DFT results

Q: What does r²SCAN give for a neutral In antisite on the Hf site (In_Hf) (site 2 of 5) in Hf12In3Mg [P4/mmm] (32-atom host supercell)?
A: The density of states within about 0.4 eV of the Fermi level is 0.815 states/eV per atom.